compound & symmetry & case & theory & remark & defect formation energy [eV] \\
\hline
dicesium selenide & Pnma & neutral interstitial H atom (H$_{i}$), Cs-rich environment, 24 atoms per supercell & PBE+D3(BJ) & doubtful: it includes the strain energy of another functional's geometry & 1.5 \\
ordered Cd$_{0.2}$Mg$_{0.8}$S & Cm & neutral S vacancy (VS) (site 4 of 5), supercell size: 30 atoms, reference: pure elements & SCAN & doubtful: it includes the strain energy of another functional's geometry & 4.1 \\
ordered In$_{0.4}$Al$_{0.6}$As & Cm & neutral In vacancy (VIn), supercell size: 30 atoms, reference: pure elements & SevenNet-0+D3(BJ) (machine-learned potential) & - & 1.9 \\
Si$_{2}$CGe & P3m1 & neutral C vacancy (VC), supercell size: 36 atoms, reference: pure elements & LDA & doubtful: it includes the strain energy of another functional's geometry & -2.4 \\
HfZrTiN$_{3}$ & P3m1 & neutral Zr-on-Ti antisite (ZrTi), supercell size: 24 atoms, reference: pure elements & GGA-PBEsol & - & 0.1 \\
FeSi-type RuSi & P213 & neutral Ru-on-Si antisite, 32-atom cell, Si-rich & AM05 & doubtful: it includes the strain energy of another functional's geometry & 4.6 \\
HfSTe & P3m1 & neutral Te vacancy (VTe) (site 4 of 4), supercell size: 36 atoms, reference: pure elements & PBE+D3(BJ) & - & 2.6 \\
orthorhombic WMo2ReSe8 (tungsten molybdenum rhenium selenide) & Pmm2 & point defect Re_Mo⁰ (site 1 of 2), 24-atom cell, from the pure elements & PET-MAD-S 1.6 (machine-learned potential) & doubtful: it includes the strain energy of another functional's geometry & 1.5 \\
ordered MoSe$_{1.75}$Te$_{0.25}$ & P3m1 & neutral Se vacancy (VSe) (site 3 of 7), supercell size: 36 atoms, reference: pure elements & MACE-MPA-0+D3(BJ) (machine-learned potential) & - & 2.9 \\
ScPb2NbO6 & Amm2 & neutral O vacancy (next to 1 Nb), 30-atom cell, from the pure elements & MACE-MPA-0+D3(BJ) (machine-learned potential) & - & 4.9 \\
TaNbN2 & P-6m2 & neutral Ta vacancy, 32-atom cell, from the pure elements & PET-OMAD-S (machine-learned potential) & - & 2.9 \\
ordered W$_{0.5}$Mo$_{0.5}$ & Cmme & neutral interstitial H atom (H$_{i}$), Mo-rich environment, 36 atoms per supercell & GGA-PBEsol & - & 0.5 \\
AsPTe$_{3}$ & - & neutral Te-on-P antisite (TeP) in a sheet, supercell size: 30 atoms, reference: pure elements & r²SCAN & doubtful: it includes the strain energy of another functional's geometry & 0.5 \\
ordered W$_{0.25}$Mo$_{0.75}$N & P$\bar{3}$m1 & neutral Mo vacancy (VMo) (site 1 of 2), supercell size: 32 atoms, reference: pure elements & PET-OMAD-S (machine-learned potential) & - & 0.3 \\
Li$_{15}$Si$_{4}$ & I$\bar{4}$3d & neutral Li vacancy (VLi) (13-fold site), Li-rich environment, 38 atoms per supercell & GGA-PBEsol & - & 1.3 \\
InGa$_{3}$Al$_{4}$N$_{8}$ & Pm & neutral Al vacancy (VAl) (site 1 of 4), supercell size: 32 atoms, reference: pure elements & PET-OMat-S (machine-learned potential) & - & 8.5 \\
B1 hafnium(III) nitride & - & neutral Hf vacancy (VHf), Hf-rich environment, 54 atoms per supercell & PET-OMAD-S (machine-learned potential) & - & 2.0 \\
ordered Ta$_{0.8}$Nb$_{0.2}$C & C2/m & neutral interstitial H atom (H$_{i}$), supercell size: 30 atoms, reference: pure elements & GGA-PBEsol & - & 1.8 \\
CoNiSi4 & R-3m & neutral Ni-on-Co antisite, 24-atom cell, from the pure elements & GGA-PBEsol & - & 0.5 \\
NbW$_{2}$MoS$_{8}$ & P$\bar{6}$m2 & neutral S vacancy (VS) (site 3 of 4), supercell size: 36 atoms, reference: pure elements & LDA & doubtful: it includes the strain energy of another functional's geometry & 3.9 \\
MnAs$_{2}$O$_{6}$ & P$\bar{3}$1m & neutral Mn self-interstitial (Mn$_{i}$), supercell size: 27 atoms, reference: pure elements & GGA-PBEsol & doubtful: it includes the strain energy of another functional's geometry & 2.1 \\
Ge11Si & P1 & neutral Li interstitial, 36-atom cell, Si-rich & AM05 & doubtful: it includes the strain energy of another functional's geometry & 0.2 \\
Cu$_{2}$InScO$_{4}$ & P$\bar{3}$m1 & neutral O vacancy (VO) (site 1 of 2), supercell size: 32 atoms, reference: pure elements & SevenNet-0 (machine-learned potential) & - & 4.2 \\
GaAlO3 & R32 & neutral Ga vacancy, 40-atom cell, from the pure elements & PBEsol+D3(BJ) & doubtful: it includes the strain energy of another functional's geometry & 9.4 \\
ordered Sn$_{0.5}$Ge$_{0.25}$Si$_{0.25}$ & P3m1 & neutral interstitial Li atom (Li$_{i}$), supercell size: 36 atoms, reference: pure elements & GGA-PBE & - & -0.2 \\
hP12-WB2 & P63/mmc & neutral B vacancy (site 1 of 3), 48-atom cell, B-rich & GGA-PBEsol & - & 2.7 \\
ordered Ga$_{0.5}$Al$_{0.5}$P & P$\bar{4}$m2 & neutral Al-on-Ga antisite (AlGa), supercell size: 32 atoms, reference: pure elements & r²SCAN & doubtful: it includes the strain energy of another functional's geometry & -0.5 \\
Sn$_{2}$GeS$_{2}$Se$_{4}$ & - & neutral S vacancy (VS) (next to 2 Ge and 1 Sn) in a sheet, supercell size: 27 atoms, reference: pure elements & MACE-MPA-0+D3(BJ) (machine-learned potential) & - & 0.9 \\
YScInN3 & P3m1 & neutral Y vacancy, 24-atom cell, from the pure elements & GGA-PBEsol & - & 8.6 \\
ordered Ge$_{0.1}$Si$_{0.9}$ & R3m & neutral Si vacancy (VSi) (site 7 of 9), Ge-rich environment, 40 atoms per supercell & GGA-PBEsol & doubtful & 2.4 \\
TaHfC$_{2}$ & P$\bar{6}$m2 & neutral Hf vacancy (VHf), supercell size: 32 atoms, reference: pure elements & PET-MAD-S 1.6 (machine-learned potential) & - & 6.6 \\
trigermanium tetranitride & I$\bar{4}$3d & neutral interstitial H atom (H$_{i}$), Ge-rich environment, 28 atoms per supercell & optB88-vdW & doubtful: it includes the strain energy of another functional's geometry & 1.5 \\